Calculated properties

monoclinic Ga2ZrF6 (C2/m, monoclinic) by r2SCAN+rVV10 -> F 2p orbital occupancy per atom 5.5, occupied F 2p band center relative to the valence band maximum -5.86 eV
NbMnFeSi (F-43m) by DFT (r2SCAN) -> Nb 4d orbital occupancy per atom 4.3, occupied Nb 4d band center relative to the valence band maximum -3.33 eV, Mn 3d orbital occupancy per atom 6.1, occupied Mn 3d band center relative to the valence band maximum -1.54 eV, Fe 3d orbital occupancy per atom 7.0, occupied Fe 3d band center relative to the valence band maximum -1.95 eV
monoclinic PbGe2Cl6 (C2/c, monoclinic) by r2SCAN+rVV10 -> Pb 6s orbital occupancy per atom 1.9, occupied Pb 6s band center relative to the valence band maximum -6.08 eV, Pb 6p orbital occupancy per atom 1.3, Ge 4s orbital occupancy per atom 1.9, occupied Ge 4s band center relative to the valence band maximum -5.51 eV, Ge 4p orbital occupancy per atom 1.6
CaAuGaAl (C2/m) by DFT (r2SCAN) -> Al 3p orbital occupancy per atom 2.5, occupied Al 3p band center relative to the Fermi level -3.02 eV
SrLa3NiCoO8 (Pm) by r2SCAN+U -> La 5d orbital occupancy per atom 1.2, occupied La 5d band center relative to the valence band maximum -2.98 eV, La 4f orbital occupancy per atom 0.2, occupied La 4f band center relative to the valence band maximum -2.13 eV, Ni 3d orbital occupancy per atom 8.1, occupied Ni 3d band center relative to the valence band maximum -3.20 eV
monoclinic BiICl2 (C2/m, monoclinic) by r2SCAN+rVV10 -> Bi 6s orbital occupancy per atom 2.0, occupied Bi 6s band center relative to the valence band maximum -9.43 eV, Bi 6p orbital occupancy per atom 2.0, I 5p orbital occupancy per atom 5.2, occupied I 5p band center relative to the valence band maximum -1.00 eV, Cl 3p orbital occupancy per atom 5.4
NiIr5Ga6 (P2/m) by DFT (r2SCAN) -> Ni 3d orbital occupancy per atom 8.9, occupied Ni 3d band center relative to the Fermi level -2.07 eV, Ir 5d orbital occupancy per atom 8.1, occupied Ir 5d band center relative to the Fermi level -3.33 eV, Ga 4s orbital occupancy per atom 1.0, occupied Ga 4s band center relative to the Fermi level -8.41 eV
tetragonal Ca(AsF6)2 (P-4m2, tetragonal) by r2SCAN+rVV10 -> As 4s orbital occupancy per atom 0.6, occupied As 4s band center relative to the valence band maximum -8.32 eV, As 4p orbital occupancy per atom 0.9, occupied As 4p band center relative to the valence band maximum -4.54 eV, F 2p orbital occupancy per atom 5.5, occupied F 2p band center relative to the valence band maximum -1.80 eV
(H3O)C2O2Cl2F·5H2O (P-1) by r2SCAN+rVV10 -> C 2p orbital occupancy per atom 1.9, occupied C 2p band center relative to the valence band maximum -5.97 eV, H 1s orbital occupancy per atom 0.4, occupied H 1s band center relative to the valence band maximum -6.55 eV, O 2p orbital occupancy per atom 4.9, occupied O 2p band center relative to the valence band maximum -3.22 eV
Ca2Au4Ga3Ge (P-4m2) by DFT (r2SCAN) -> Ge 4s orbital occupancy per atom 1.6, occupied Ge 4s band center relative to the Fermi level -8.59 eV, Ge 4p orbital occupancy per atom 3.1, occupied Ge 4p band center relative to the Fermi level -3.49 eV
Mg2VNi3Sb3 (Cc) by DFT (r2SCAN) -> V 3d orbital occupancy per atom 3.9, occupied V 3d band center relative to the valence band maximum -1.94 eV, Ni 3d orbital occupancy per atom 9.0, occupied Ni 3d band center relative to the valence band maximum -2.38 eV, Sb 5s orbital occupancy per atom 1.7, occupied Sb 5s band center relative to the valence band maximum -10.22 eV
monoclinic Tl3VBr7 (C2, monoclinic) by r2SCAN+U+rVV10 -> Tl 6s orbital occupancy per atom 1.8, occupied Tl 6s band center relative to the Fermi level -4.38 eV, Tl 6p orbital occupancy per atom 0.9, V 3d orbital occupancy per atom 3.5, occupied V 3d band center relative to the Fermi level -2.42 eV, Br 4p orbital occupancy per atom 5.3
tetragonal Zr4CoSi (P4/mcc, tetragonal) by DFT (r2SCAN) -> Zr 4d orbital occupancy per atom 3.1, occupied Zr 4d band center relative to the Fermi level -1.55 eV, Co 3d orbital occupancy per atom 7.9, occupied Co 3d band center relative to the Fermi level -1.87 eV, Si 3p orbital occupancy per atom 3.0, occupied Si 3p band center relative to the Fermi level -2.87 eV
hexagonal Ho6FeBi2 (P-62m, hexagonal) by r2SCAN+rVV10 -> Bi 6p orbital occupancy per atom 3.8, occupied Bi 6p band center relative to the Fermi level -3.00 eV
tetragonal V4Mn5Ga (P4/mmm, tetragonal) by DFT (r2SCAN) -> V 3d orbital occupancy per atom 3.9, occupied V 3d band center relative to the Fermi level -1.87 eV, Mn 3d orbital occupancy per atom 5.7, occupied Mn 3d band center relative to the Fermi level -2.65 eV, Ga 4s orbital occupancy per atom 1.2, occupied Ga 4s band center relative to the Fermi level -7.50 eV
orthorhombic Sn(AsO4)F (Pnma, orthorhombic) by DFT (r2SCAN) -> As 4p orbital occupancy per atom 1.2, occupied As 4p band center relative to the valence band maximum -4.47 eV, O 2p orbital occupancy per atom 5.0, occupied O 2p band center relative to the valence band maximum -2.05 eV, F 2p orbital occupancy per atom 5.6, occupied F 2p band center relative to the valence band maximum -3.80 eV
tetragonal LaSc2Pd3 (P4/mmm, tetragonal) by DFT (r2SCAN) -> Pd 4d orbital occupancy per atom 9.3, occupied Pd 4d band center relative to the Fermi level -3.44 eV
C2H15MgNO11S (P-1) by r2SCAN+rVV10 -> O 2p orbital occupancy per atom 5.0, occupied O 2p band center relative to the valence band maximum -3.03 eV, S 3p orbital occupancy per atom 1.2, occupied S 3p band center relative to the valence band maximum -5.84 eV
monoclinic SrLa8Ir5 (C2/m, monoclinic) by DFT (r2SCAN) -> La 5d orbital occupancy per atom 2.1, occupied La 5d band center relative to the Fermi level -2.25 eV, La 4f orbital occupancy per atom 0.2, occupied La 4f band center relative to the Fermi level -2.26 eV, Ir 5d orbital occupancy per atom 8.0, occupied Ir 5d band center relative to the Fermi level -2.60 eV
Tb2Ru3Ge5 (Ibam) by DFT (r2SCAN) -> Ge 4p orbital occupancy per atom 2.7, occupied Ge 4p band center relative to the Fermi level -3.73 eV
tetragonal KBa4Sb3O (I4/mcm, tetragonal) by r2SCAN+rVV10 -> Sb 5p orbital occupancy per atom 4.5, occupied Sb 5p band center relative to the valence band maximum -1.04 eV, O 2p orbital occupancy per atom 5.3, occupied O 2p band center relative to the valence band maximum -2.66 eV
monoclinic InNb(PO4)2(SO4) (Cc, monoclinic) by DFT (r2SCAN) -> In 5s orbital occupancy per atom 0.5, occupied In 5s band center relative to the valence band maximum -7.00 eV, In 5p orbital occupancy per atom 0.8, occupied In 5p band center relative to the valence band maximum -5.19 eV, Nb 4d orbital occupancy per atom 2.5, occupied Nb 4d band center relative to the valence band maximum -4.82 eV
trigonal Hf3AlCN (P-3m1, trigonal) by DFT (r2SCAN) -> Hf 5d orbital occupancy per atom 2.8, occupied Hf 5d band center relative to the Fermi level -3.21 eV, Al 3p orbital occupancy per atom 2.2, occupied Al 3p band center relative to the Fermi level -2.50 eV, C 2p orbital occupancy per atom 3.3, occupied C 2p band center relative to the Fermi level -3.33 eV
wurtzite MnO (P63mc) by r2SCAN+U -> Mn 3d orbital occupancy per atom 5.2, occupied Mn 3d band center relative to the valence band maximum -2.49 eV, O 2p orbital occupancy per atom 5.3, occupied O 2p band center relative to the valence band maximum -3.79 eV